Calculated properties

compound & case & method & remark & segregation energy from its most stable site in bulk Mo (negative if bound) [eV] \\
\hline
O diffusion along the Σ3(111)[1$\bar{1}$0] symmetric tilt GB in bcc Mo & - & RPBE & the same calculation in r2SCAN missed its lab check & -2.37 \\
H diffusion along the coincidence interface of Mo(110) with Si-terminated 3C-SiC(111) & matched at 6:5 surface cells, rotated by 19.5°, SiC strained by 2.3% and 0.2% & RPBE & the same calculation in r2SCAN missed its lab check; an idealized interface & -0.71 \\